CoCu3 (Cmmm), +1% uniaxial strain along [100] by PBEsol -> magnetic moment 0.3 μB/atom
ordered InTe0.25Se0.5S0.25 (P3m1) by r²SCAN+D3(BJ) -> direction-averaged hole mass mh (harmonic mean) 0.277 m₀